Formula  Symmetry  Case  Method  Remark  Result
NiAs-type BaO  P6₃/mmc  Lu on the Ba site (LuBa), 6.25% Lu-doped  HSE06 hybrid DFT  -  computed highest occupied to lowest unoccupied eigenvalue gap 0.000 eV
Cs2TeO3  P3  Sb substituting for Te, 1 in 6  DD-r2SCANH  -  computed highest occupied to lowest unoccupied eigenvalue gap 3.790 eV; total spin moment ms of the cell 1 μ_B; largest local magnetic moment (spin contribution) 0.224 μ_B
GeC  P2/m  neutral Ge vacancy (site 2 of 2), 32-atom cell  SOGGA  -  computed highest occupied to lowest unoccupied eigenvalue gap 0.000 eV
Mo3S3Se2Te  P3m1  As substituting for Te, 1 in 4  DFT-LDA  -  computed highest occupied to lowest unoccupied eigenvalue gap 0.000 eV
InSbTe2  R-3m  -  r2SCAN+D3(BJ)  -  computed highest occupied to lowest unoccupied eigenvalue gap 0.000 eV
Al₃Ga₃In₂P₈  Pm  Ti on the Al site (TiAl) (site 2 of 3), 1-in-6 replacement  HSE06 hybrid DFT  -  computed highest occupied to lowest unoccupied eigenvalue gap 1.541 eV; total spin moment ms of the cell 1 μ_B; largest local magnetic moment (spin contribution) 0.822 μ_B
alpha-PbO2-type GeO₂  -  Na on the Ge site (NaGe), 1-in-16 replacement  RS-DDH  -  computed highest occupied to lowest unoccupied eigenvalue gap 2.190 eV; total spin moment ms of the cell 3 μ_B; largest local magnetic moment (spin contribution) 0.677 μ_B
SnCdCu₂SSe₃  Cm  -  HSE06 hybrid DFT  -  computed highest occupied to lowest unoccupied eigenvalue gap 0.742 eV
Si₂GeSn  I2₁2₁2₁  P on the Si site (PSi) (next to 2 Ge and 2 Si), 1-in-16 replacement  r2SCAN meta-GGA  -  computed highest occupied to lowest unoccupied eigenvalue gap 0.000 eV
CaLi₂Ge  Fm3̄m  neutral Li interstitial (Liᵢ), calculated in a cell of 64 atoms  LAK  -  computed highest occupied to lowest unoccupied eigenvalue gap 0.000 eV
Ga3AlTeSe3  P3m1  Sb substituting for Te (next to 3 Al), 1 in 6  r2SCAN+D3(BJ)-ATM  -  computed highest occupied to lowest unoccupied eigenvalue gap 0.000 eV
AlIn₂BAs₄  Amm2  -  vdW-DF3-opt1  -  computed highest occupied to lowest unoccupied eigenvalue gap 0.000 eV
Mo₆BaTe₆  P6̄  -  HSE06 hybrid DFT  doubtful: the k-mesh, or the interpolation on it, may be too coarse  computed highest occupied to lowest unoccupied eigenvalue gap 0.061 eV
Hf₃Se₂  -  neutral vacancy on the Se sublattice (VSe) in a sheet, calculated in a cell of 20 atoms  WC  -  computed highest occupied to lowest unoccupied eigenvalue gap 0.000 eV
Ga₆As₅Sb  P3m1  -  r2SCAN+D4  -  computed highest occupied to lowest unoccupied eigenvalue gap 0.024 eV
GaInBAs₃  P1  Fe on the Ga site (FeGa) (site 2 of 2), 1-in-4 replacement  DFT-LDA  -  computed highest occupied to lowest unoccupied eigenvalue gap 0.000 eV
Ru₂SrO₆  P3̄1m  Cs on the Sr site (CsSr), 25% Cs-doped  HSE06 hybrid DFT  -  computed highest occupied to lowest unoccupied eigenvalue gap 0.000 eV
Cd₃MgSe₂Te₂  P3m1  Cl on the Se site (ClSe) (site 1 of 4), 1-in-12 replacement  HSE06 hybrid DFT  -  computed highest occupied to lowest unoccupied eigenvalue gap 0.000 eV
V₂CaO₅  Pmmn  Al on the vanadium site (Al_V), 1-in-8 replacement  HSE06 hybrid DFT  -  computed highest occupied to lowest unoccupied eigenvalue gap 2.414 eV; total spin moment ms of the cell 0.000 μ_B; largest local magnetic moment (spin contribution) 0.774 μ_B
SbP₅  Cm  Te on the P site (TeP) (site 2 of 5), 1-in-30 replacement  SCAN+rVV10  -  computed highest occupied to lowest unoccupied eigenvalue gap 0.000 eV
In₁₀Sc₂CN₁₁  P1  -  DFT (PBEsol)  -  computed highest occupied to lowest unoccupied eigenvalue gap 0.147 eV
Mo₂WS₅Te  P3m1  Sb on the Te site (SbTe), 1-in-7 replacement  vdW-DF2  doubtful: the moment doesn't fit the electron count, so bands are partly filled on this k-mesh  computed highest occupied to lowest unoccupied eigenvalue gap 0.000 eV
ZrHfY₄O₁₀  P1̄  N on the O site (NO) (site 4 of 5), 1-in-20 replacement  HSE06 hybrid DFT  -  computed highest occupied to lowest unoccupied eigenvalue gap 2.709 eV; total spin moment ms of the cell 1 μ_B; largest local magnetic moment (spin contribution) 0.719 μ_B
Mg3Nb6O11  P-3m1  Mo substituting for Nb, 1 in 12  HSEsol  doubtful: the run may have ended in a false, metastable or unconverged electronic or spin state  computed highest occupied to lowest unoccupied eigenvalue gap 0.000 eV; total spin moment ms of the cell 0.500 μ_B; largest local magnetic moment (spin contribution) 0.302 μ_B
Sn₃CaSe₄  Cmmm  -  HSE06 hybrid DFT  -  computed highest occupied to lowest unoccupied eigenvalue gap 0.000 eV
SnGe₁₂Si₃  P3m1  neutral Sn-on-Ge antisite (SnGe) (site 3 of 12), calculated in a cell of 64 atoms  HSEsol  -  computed highest occupied to lowest unoccupied eigenvalue gap 0.072 eV
ZnFr₂Te₂  C2/c  neutral interstitial H (Hᵢ), calculated in a cell of 30 atoms  r2SCAN+D3(BJ)-ATM  -  computed highest occupied to lowest unoccupied eigenvalue gap 0.900 eV
Ga₃In₅As₄Sb₄  P1  -  HSE06 hybrid DFT  -  computed highest occupied to lowest unoccupied eigenvalue gap 0.019 eV
Ti4SnTe8  R-3m  neutral C interstitial, 26-atom cell  HISS  -  computed highest occupied to lowest unoccupied eigenvalue gap 0.000 eV
FeMnSi  P3m1  -  r2SCAN+rVV10  not the ground state; doubtful  computed highest occupied to lowest unoccupied eigenvalue gap 0.000 eV
Zn₃MgS₄  I4̄2m  Sb on the S site (SbS), 1-in-16 replacement  HSE06 hybrid DFT  -  computed highest occupied to lowest unoccupied eigenvalue gap 0.000 eV
monoclinic Ga₂O₃  -  Be on the Ga site (BeGa) (4-fold site), 1-in-16 replacement  r2SCAN0  -  computed highest occupied to lowest unoccupied eigenvalue gap 3.749 eV; total spin moment ms of the cell 1 μ_B; largest local magnetic moment (spin contribution) 0.836 μ_B